crystal; space group; theory; remark; highest zone-center phonon [cm-1]
Na2Li2SrP2 (sodium lithium strontium phosphide); R-3m; MACE-MPA-0 (machine-learned potential); without LO-TO splitting; 352
In2Al5P5Sb2; R3m; MACE-MPA-0 (machine-learned potential); without LO-TO splitting; 421
Fe-Pt-Cu compound FePt9Cu2; P4/mmm; PET-OMat-S (machine-learned potential); without LO-TO splitting; 194
CsRbIrCl4Br2; I-4m2; DFT-r2SCAN; without LO-TO splitting; 308
Zr-Fe-Co-Ga compound ZrFeCoGa; F-43m; PET-OMat-S (machine-learned potential); without LO-TO splitting; 236
BaSrCa2P2O; I4mm; MACE-MPA-0+D3(BJ) (machine-learned potential); without LO-TO splitting; 406
Hf-Ni-Zn-Al compound Hf2Ni4ZnAl; P-3m1; DFT-HSE06; without LO-TO splitting; 356
Y-Pd-In compound Y2Pd6In; P-3m1; SevenNet-0 (machine-learned potential); without LO-TO splitting; 213
Cu-Ag compound Cu5Ag4; I4/m; EAM (force field); without LO-TO splitting; 206
Ti3Pd2NiGa2Al; Amm2; SevenNet-0 (machine-learned potential); "doubtful: it relaxed to a cell whose proportions differ from the given one's by over 8%; without LO-TO splitting"; 289
KPb2F5 (potassium lead fluoride); I4/mmm; rev-vdW-DF2; without LO-TO splitting; 372
MgIr2Si2; Pmmn; PET-MAD-S 1.6 (machine-learned potential); without LO-TO splitting; 375
ordered Rb2Cd0.5Zn0.5Sn; C2/m; DFT-PBEsol; without LO-TO splitting; 218
TiS (titanium monosulphide); P63/mmc; DFT (LDA); without LO-TO splitting; 372
Ta-Zr-W compound TaZr4W5; P4/mmm; PET-MAD-S 1.6 (machine-learned potential); without LO-TO splitting; 193
Co-Pt-Ni compound Co2PtNi; Pmmm; DFT-r2SCAN; without LO-TO splitting; 251